crystal & symmetry & case & method & lowest of the three local vibrational mode energies of Ar (host atoms fixed) [meV] & intermediate ħω of the three localized Ar modes in a rigid host lattice [meV] & vibrational quantum hν of Ar in a rigid host (stiffest of three modes) [meV] \\
\hline
Mo & Im$\bar{3}$m, no. 229 & Ar–vacancy complex, Ar adjacent to 14 Mo & r²SCAN & 17 & 17 & 17 \\